DFT results

We ran DFT-r2SCAN on tetragonal RuIr3Ga4 [I4/mmm, tetragonal] and found that its unscreened free-carrier plasma energy ħω_p is 5.77 eV, its smallest principal Drude plasma energy ħω_p is 5.71 eV, its ħω of the lowest plasmon is 19.81 eV, its αs (opaque sample) is 47 %, its luminous transmittance of a 10 nm thick film is 31 % and its energy width ΔE of the hyperbolic window is 0.00 eV. We ran DFT-r2SCAN on cubic LaIrSi [P213, cubic] and found that its unscreened free-carrier plasma energy ħω_p is 2.52 eV, its ħω of the lowest plasmon is 14.21 eV, its αs (opaque sample) is 48 %, its luminous transmittance of a 10 nm thick film is 25 % and its average interband ε₂ between 800 and 2500 nm is 28. We ran DFT-r2SCAN on rhombohedral Ca3LaPt8 [R3m, rhombohedral] and found that its unscreened free-carrier plasma energy ħω_p is 4.18 eV, its plasmonic FOM (−Re ε/Im ε) at 633 nm is 0.18, its αs (opaque sample) is 39 %, its luminous transmittance of a 10 nm thick film is 26 %, its energy width ΔE of the hyperbolic window is 0.00 eV and its average interband ε₂ between 800 and 2500 nm is 32. When Sr2RhCu [R3m] is calculated with r2SCAN+rVV10, the unscreened free-carrier plasma energy ħω_p is 2.45 eV, the smallest principal Drude plasma energy ħω_p is 2.25 eV, the ħω of the lowest plasmon is 8.69 eV, the plasmonic FOM (−Re ε/Im ε) at 633 nm is 0.01, the αs (opaque sample) is 48 % and the luminous transmittance of a 10 nm thick film is 37 %. We ran DFT-r2SCAN on orthorhombic La2Ag2Sn [Immm, orthorhombic] and found that its unscreened free-carrier plasma energy ħω_p is 3.19 eV, its smallest principal Drude plasma energy ħω_p is 2.74 eV, its ħω of the lowest plasmon is 11.02 eV, its plasmonic FOM (−Re ε/Im ε) at 633 nm is 0.14, its αs (opaque sample) is 44 % and its luminous transmittance of a 10 nm thick film is 29 %. We ran DFT-r2SCAN on orthorhombic Y6Mg5Al [Cmmm, orthorhombic] and found that its unscreened free-carrier plasma energy ħω_p is 2.91 eV, its smallest principal Drude plasma energy ħω_p is 2.64 eV, its ħω of the lowest plasmon is 11.81 eV, its plasmonic FOM (−Re ε/Im ε) at 633 nm is 0.09, its αs (opaque sample) is 45 % and its luminous transmittance of a 10 nm thick film is 26 %. When UCo4Sn [F-43m] is calculated with DFT-r2SCAN, the unscreened free-carrier plasma energy ħω_p is 1.21 eV, the ħω of the lowest plasmon is 16.01 eV, the plasmonic FOM (−Re ε/Im ε) at 633 nm is 0.03, the αs (opaque sample) is 41 %, the luminous transmittance of a 10 nm thick film is 17 % and the average interband ε₂ between 800 and 2500 nm is 42. When SrPd2PtAs [P4/nmm] is calculated with DFT-r2SCAN, the unscreened free-carrier plasma energy ħω_p is 3.49 eV, the smallest principal Drude plasma energy ħω_p is 3.06 eV, the ħω of the lowest plasmon is 12.22 eV, the plasmonic FOM (−Re ε/Im ε) at 633 nm is 0.06, the αs (opaque sample) is 47 % and the luminous transmittance of a 10 nm thick film is 32 %.